First-principles data

At the PET-OMat-S (machine-learned potential) level, BaMgCu2P2 (P-3m1) shows a lowest optical phonon at the zone centre (negative if imaginary) of 81.15 cm⁻¹. According to SOGGA, AgAu2PSe4 (I222) (at 1.5 GPa) has a lowest optical phonon at the zone centre (negative if imaginary) of -45.63 cm⁻¹. According to r2SCAN, LiScAuAl (F-43m) has a lowest optical phonon at the zone centre (negative if imaginary) of 173.0 cm⁻¹. At the SevenNet-0 (machine-learned potential) level, Ca2AlO4 (I4/mmm) shows a lowest optical phonon at the zone centre (negative if imaginary) of 131.6 cm⁻¹.